Simulation summary

TASK predicts that Ag₂SnSe₂Te (space group No. 36) (at a pressure of 0.5 GPa) has a theoretical min. direct gap of 0.537 eV.
rMS-RPBEl gives Ba2Bi2O7 (space group C2/m) a theoretical min. direct gap of 1.667 eV.
r2SCAN meta-GGA gives CdZn₅Se₄Te₂ (space group No. 157) (+1.6% biaxial strain parallel to (0001), zero out-of-plane strain) a theoretical min. direct gap of 1.363 eV.
BEEF-vdW predicts that HfTiGe₂O₈ (space group No. 44) (+0.75% (001) biaxial strain) has a theoretical min. direct gap of 1.535 eV.
HSE06+D3 gives Nb₂Re₂S₇Te (space group No. 6) (+1% axial strain in the [010] direction) a theoretical min. direct gap of 1.603 eV, an E_strain of 1.121 meV atom⁻¹ and a uniaxial stress (+ tensile, − compressive) of 2.012 GPa.
DD-RSH-CAM gives SrCaMg₄O₆ (space group No. 12) a theoretical min. direct gap of 6.566 eV.
evGW@r2SCAN gives AuCl3 (space group P21/c) a theoretical min. direct gap of 4.042 eV and a median energy of optical excitations of 9.130 eV.
r2SCAN+D3(BJ) gives C₁₄H₁₂N₂O₄ (space group No. 2) (-0.8% (001) biaxial strain) a theoretical min. direct gap of 3.168 eV.
r2SCAN0 gives InGaSSe (space group No. 160) (-1.6% (0001) biaxial strain) a theoretical min. direct gap of 2.829 eV.
r2SCAN meta-GGA predicts that Na₂YSbTe₄ (space group No. 10) has a theoretical min. direct gap of 1.469 eV.
rVV10 gives C9H14Cl6N2O4 (space group P21) a theoretical min. direct gap of 3.739 eV.
HSE06 hybrid DFT gives K₄Ta₃NbO₁₂ (space group No. 229) (+2% (111) biaxial strain) a theoretical min. direct gap of 3.197 eV, an E_strain of 11.49 meV atom⁻¹ and an average in-plane normal stress (+ tensile, − compressive) of 7.399 GPa.
r2SCAN+SOC predicts that K₃AuGe₄ (space group No. 59) has a theoretical min. direct gap of 1.011 eV.
r2SCAN+D3(BJ) gives ordered SnS₀.₂Se₁.₈ (space group No. 156) a theoretical min. direct gap of 1.200 eV.
GW (G0W0@r2SCAN) gives C6H9N3S2 (space group P21) (at 1 GPa) a theoretical min. direct gap of 3.734 eV.
HSE06 hybrid DFT gives Zn₂Hg₂SSe₃ (space group No. 156) (+2.4% (0001) biaxial strain) a theoretical min. direct gap of 0.802 eV, an E_strain of 8.921 meV atom⁻¹ and an average in-plane normal stress (+ tensile, − compressive) of 2.327 GPa.